crystal; symmetry; case; observed; method; result
AlMnSi; P4/nmm; gap: own, wavelength: 365, period: 100, width: 30, height: 150; -; Meep, on r2SCAN+rVV10; "WGP extinction ratio at 365 nm 53.4 dB; 365 nm transmittance as a wire-grid polarizer 55 %"
MoNNb; P4/nmm; -; -; r²SCAN; B0 304 GPa
Ba4NiO5; P4/nmm; -; -; r2SCAN, with HSE06's ε∞; total (electronic + ionic) dielectric constant 37.4
Be4O7Sb; F-43m; -; -; r²SCAN; theoretical energy gap 0.00 eV
CsMgBr3; Pm-3m; -; -; r²SCAN; net spin moment 0.00 μ_B/atom
CdGa2P4Si; I-42m; -; -; r²SCAN; high-frequency dielectric constant ε∞ (r2SCAN) 9.69
As3Hf2KTe6Zr4; Cm; -; -; r²SCAN; "degree of current spin polarization (negative when minority-spin dominated) 0.00 %; lowest Drude plasma frequency in any crystal direction 0.24 eV; intraband plasma frequency maximised over crystal directions 3.81 eV; ρλ product 29.7 10⁻¹⁶ Ω m²; ρ × λ (best axis) 19.8 10⁻¹⁶ Ω m²; Fermi velocity (RMS average) 5.40 10⁵ m/s"
Cs6H6Sn43; R32; -; -; r²SCAN; atomic volume 33.9 A^3/atom
β-MnS; F-43m; -; formation enthalpy -47.6 kcal/mol (β, sphalerite, 298 K); r²SCAN; ΔHf -1.12 eV/atom
CdTe2; Pnnm; (101) surface; -; r2SCAN+rVV10; E_surf 0.32 J/m²
Bi6HfTe2; P-3m1; -; -; r2SCAN+rVV10; "ρ 8.94 g/cm^3; E_hull (compound itself excluded from the hull) 56 meV/atom; E_coh 3.27 eV/atom; N(EF) 0.244 per eV per atom"
Au2CrFeO4; R-3m; -; -; r2SCAN+U; "ρ 9.56 g/cm^3; E_hull (compound itself excluded from the hull) 13 meV/atom"
ordered BeTe0.5Se0.5; P-4m2; -; -; HSEsol; ΔHf -0.69 eV/atom
KSr2Ir; R-3m; -; -; r2SCAN+rVV10, from the Fermi surface; average plasma frequency ωp 2.98 eV
BeTe2Zn; Pna21; -; -; HSE; net spin moment 0.00 μ_B/atom
Ag2HgS4Sn; I-42m; -; -; r²SCAN; B0 57 GPa